{"formula": "delta-molybdenum mononitride", "sg": "P6_3mc, no. 186", "case": "Sb substitutional on Mo (Sb_Mo) (site 2 of 2), substituted fraction x = 1/16", "xc": "r2SCAN+SOC", "density of states N(E) averaged over approximately EF ± 0.4 eV [states/eV per atom]": 0.456}
{"formula": "Pd2SbHg", "sg": "Fm-3m", "case": "neutral Sb vacancy, 32-atom cell", "xc": "DFT (PBEsol)", "density of states N(E) averaged over approximately EF ± 0.4 eV [states/eV per atom]": 0.390}
{"formula": "W2As3", "sg": "C2/m, no. 12", "case": "Si substitutional on As (Si_As) (site 2 of 3), 8.33% Si-doped", "xc": "revPBE", "density of states N(E) averaged over approximately EF ± 0.4 eV [states/eV per atom]": 0.407}
{"formula": "Hf2Ni2Al", "sg": "P4/mbm, no. 127", "xc": "DFT (PBE)", "density of states N(E) averaged over approximately EF ± 0.4 eV [states/eV per atom]": 0.626}
{"formula": "Na5C3N6", "sg": "Im-3m, no. 229", "case": "neutral vacancy on the Na sublattice (V_Na) (site 2 of 2), 28 atoms per supercell", "xc": "RPBE", "remark": "doubtful: the average over energy may be far from the value at the Fermi level itself, and can even change the other way", "density of states N(E) averaged over approximately EF ± 0.4 eV [states/eV per atom]": 0.513}
{"formula": "NbSiC2", "sg": "P3m1, no. 156", "xc": "DFT (r2SCAN)", "density of states N(E) averaged over approximately EF ± 0.4 eV [states/eV per atom]": 0.329}
{"formula": "rock-salt aluminum arsenide", "sg": "Fm-3m, no. 225", "case": "neutral vacancy on the As sublattice (V_As), 54 atoms per supercell", "xc": "LAK", "density of states N(E) averaged over approximately EF ± 0.4 eV [states/eV per atom]": 0.254}
{"formula": "TaWSe2Te2", "sg": "P3m1, no. 156", "xc": "r2SCAN+D3(BJ)", "remark": "doubtful: the average over energy may be far from the value at the Fermi level itself, and can even change the other way", "density of states N(E) averaged over approximately EF ± 0.4 eV [states/eV per atom]": 0.386}
{"formula": "Hf2P3I3", "sg": "Pm", "xc": "optB86b-vdW", "density of states N(E) averaged over approximately EF ± 0.4 eV [states/eV per atom]": 0.215}
{"formula": "titanium monosilicide", "sg": "Cmmm, no. 65", "case": "Ge substitutional on Si (Ge_Si), 6.25% Ge-doped", "xc": "DFT (PBE)", "density of states N(E) averaged over approximately EF ± 0.4 eV [states/eV per atom]": 0.626}
{"formula": "TiNbSi4", "sg": "Amm2, no. 38", "case": "neutral vacancy on the Nb sublattice (V_Nb), 30 atoms per supercell", "xc": "AM05", "density of states N(E) averaged over approximately EF ± 0.4 eV [states/eV per atom]": 0.307}
{"formula": "Ba2Pd4Bi3As", "sg": "I4mm, no. 107", "xc": "DFT (r2SCAN)", "density of states N(E) averaged over approximately EF ± 0.4 eV [states/eV per atom]": 0.514}